Within PET-OMat-S (machine-learned potential), a neutral bismuth-on-sulfur antisite in KBiSTe in R3m, rhombohedral (pure-element reservoirs, 28-atom supercell) is found to have a formation enthalpy of 2.25 eV.
Within r²SCAN, RuCuZn2 in Fm-3m, cubic is found to have a cell length a of 5.905 Å, a ρ_calc of 9.529 g/cc, an avg. NN distance rNN of 2.557 Å and a min. internuclear distance of 2.557 Å.
Mercury incorporated on the sodium sublattice in Na2ZnSn2S6 in Fdd2, orthorhombic (1 out of 8) was studied in PET-OMat-S (machine-learned potential), where its substitution energy equals 2.55 eV.
IrPdSi2(010) surface in P21/m, monoclinic (slab thickness = 10.5 Å) was studied in HISS (remark: doubtful: it includes the strain energy of another functional's geometry), where its surface energy equals 2.06 J m-2.
A neutral La vacancy (10-fold site) in La5Pd5Zn2 in C2/m (36-atom cell, from the pure elements) was studied in r2SCAN+SOC (remark: doubtful: it includes the strain energy of another functional's geometry), where its formation enthalpy equals 2.50 eV.
Within HSE12s, Ta3Mo(101) surface in P4/nmm, tetragonal (slab thickness = 9.4 Å) is found to have an electron work function of 3.67 eV.
Within rVV10, NbW3S8 in Pm, monoclinic is found to have an average volume per atom of 18.8 Å³ per atom.
PtSnTe(100) surface in Pca21, orthorhombic (slab thickness = 9.7 Å) was studied in optB88-vdW, where its electron work function equals 4.58 eV.